According to DFT (r2SCAN), CaSnN2 (R-3m) has a calculated density of 5.92 g cm⁻³ and an energy relative to competing phases of -72 meV per atom.
According to linear response in PBEsol, RhRuTc6 (P-6m2) has an electron-phonon coupling parameter λel-ph of 0.67.
At the PBEsol, for the best-conducting or the mean polarisation level, CaTl2Pb (I4/mmm) (wavelength: 633, thickness: 10) shows a lowest plasmon energy (best-conducting or mean polarization) of 10.20 eV.
According to hybrid DFT (HSE06), TiSe2O6 (Pa-3) has a magnetic moment per atom of 0.00 μ_B/atom.
According to DFT (r2SCAN), Al3Pd2Y (P6/mmm) has a ρ(300 K) of 14.3 μΩ-cm.
According to DFT (r2SCAN), LiNi2Be (Fm-3m) has a magnetic moment per atom of 0.00 μ_B/atom.
At the DFT-PBE level, La6SnSb (Fm-3m) shows a volume of 31.8 Å³ per atom.
At the hybrid DFT (HSE06) level, Al2LiNaTe4 (I-4) shows a calculated band gap of 3.22 eV.